Calculations on Ca₂ScPuO₆ (#14) with r2SCAN+U yield a width of the fully spin-polarized energy window below the VBM of 0.71 eV and a CBM offset between the two spin channels of 0.38 eV.

Calculations on Co₂CrV₃(PO₄)₆ (#1) with r2SCAN+U yield a width of the fully spin-polarized energy window below the VBM of 1.73 eV and a CBM offset between the two spin channels of 0.99 eV.

With r2SCAN+U, we obtain for usovite-type Ba₂CaMnFe₂F₁₄ a width of the fully spin-polarized energy window below the VBM of 2.14 eV and a CBM offset between the two spin channels of 3.31 eV.

With r2SCAN+rVV10, we obtain for RbNpCl₂F₆ (#71) a width of the fully spin-polarized energy window below the VBM of 1.49 eV and a CBM offset between the two spin channels of 0.59 eV.

With r2SCAN+U, we obtain for RbCr(CO3)2 (R-3) a width of the fully spin-polarized energy window below the VBM of 0.49 eV and a CBM offset between the two spin channels of 0.71 eV.

Calculations on KUBS₄ (#11) with r2SCAN yield a width of the fully spin-polarized energy window below the VBM of 0.51 eV and a CBM offset between the two spin channels of 0.86 eV.

Calculations on LiCeP₄O₁₂ (#15) with r2SCAN+U yield a width of the fully spin-polarized energy window below the VBM of 3.09 eV and a CBM offset between the two spin channels of 0.90 eV.

Calculations on Cs4LaCe3Se8 (R-3m) with r2SCAN+rVV10 yield a width of the fully spin-polarized energy window below the VBM of 0.02 eV and a CBM offset between the two spin channels of 0.03 eV.

With r2SCAN+U, we obtain for Cu₂F₃ (#2) a width of the fully spin-polarized energy window below the VBM of 0.15 eV and a CBM offset between the two spin channels of 0.79 eV.

Calculations on NiSb₂O₆ (#150) with r2SCAN+U yield a width of the fully spin-polarized energy window below the VBM of 0.08 eV and a CBM offset between the two spin channels of 0.02 eV.

Calculations on CdV₂(P₂O₇)₂ (#2) with r2SCAN+U yield a width of the fully spin-polarized energy window below the VBM of 1.98 eV and a CBM offset between the two spin channels of 1.06 eV.

Calculations on Ba₆Fe₂₅S₂₇ (#115) with r2SCAN yield a width of the fully spin-polarized energy window below the VBM of 0.02 eV and a CBM offset between the two spin channels of 0.17 eV.